Computed values

Ge$_{10}$SiCP$_{12}$, nanosheet; PBEsol; ⟨d$_{NN}$⟩: 2.247 Å; thickness between the outermost atoms: 4.648 Å; lattice constant a: 7.112 Å; length of lattice vector b: 10.63 Å; mean interatomic distance between silicon and its 4 nearest neighbouring atoms: 2.349 Å; mean interatomic distance between carbon and its 4 nearest neighbouring atoms: 1.959 Å
ordered Hg$_{0.8}$Zn$_{0.2}$S (space group No. 160), (11-20) surface, t$_{film}$ = 8.3 Å; PBE; ⟨d$_{NN}$⟩: 2.452 Å; film thickness (nucleus to nucleus): 6.801 Å; minimum distance between any two atoms: 2.288 Å
Zr3Ru3VSi2 (space group P-62m), (10-10) surface, 17.2 Å film; PBE; ⟨d$_{NN}$⟩: 2.595 Å; film thickness (nucleus to nucleus): 16.13 Å; minimum distance between any two atoms: 2.483 Å
columbium carbide, (001)-cut slab, t ≈ 9 Å, outermost Nb atoms replaced with Hf; PBEsol; ⟨d$_{NN}$⟩: 2.204 Å; thickness between the outermost atoms: 6.806 Å; separation between a replacement atom and the closest atom in the rest of the thin film: 2.187 Å